DFT results

With r²SCAN+rVV10, we obtain for Ca$_2$Mn$_4$As$_3$P [P4mm, No. 99] a density of 4.72 g/cm³, an energy above competing phases of 74 meV/atom and a cohesive energy of 3.96 eV/atom.